Calculated properties

compound	space group	case	method	remark	result
reaction Ru(EtCp)(dmpd)* → Ru(dmpd)* + (EtCp)* on Ru(0001) precovered with 1.3 (EtCp) per nm²	-	1.59 nm² cell, dmpd: 2,4-dimethylpentadienyl	rev-vdW-DF2	this method missed its lab check on clean surfaces' barriers; DFT didn't follow the whole path; the saddle is mainly another motion than the bond's breaking; the clean surface's value is doubtful	energy of the transition state less that on the clean surface, both relative to the gas 0.54 eV
gas-phase reaction BH3(thf) → BH3 + THF	-	thf: tetrahydrofuran	ωB97M(2)//PBE0-D3(BJ)	this method missed its lab check	bond dissociation enthalpy at 298 K 89.2 kJ/mol
dissociation of SiHN(C(CH3)(NCH(CH3)2))(CH(CH3)2)* into iPr-amd* and SiH* on Si-terminated NiSi2(111)	-	iPr-amd: N,N'-diisopropylacetamidinate	harmonic transition-state theory on RPBE//rev-vdW-DF2	the saddle has no imaginary mode on a rigid slab; the saddle is mainly another motion than the bond's breaking	log10 of the forward rate constant in s⁻¹ (200 °C) 5.6; log10 of the forward rate constant in s⁻¹ (300 °C) 6.8; log10 of the forward rate constant in s⁻¹ (400 °C) 7.7; log10 of the backward rate constant in s⁻¹ (300 °C, per site at unit coverages) 5.1
Si2ON2	Cmc21	interstitial Zn	hybrid DFT (HSE06)	-	distance from the Zn atom to its nearest neighbour, N (charge +2) 2.18 Å; distance from the Zn atom to its nearest neighbour, O (charge +1) 2.40 Å; distance from the Zn atom to its nearest neighbour, O (charge 0) 2.54 Å; distance from the Zn atom to its nearest neighbour, O (charge -2) 2.50 Å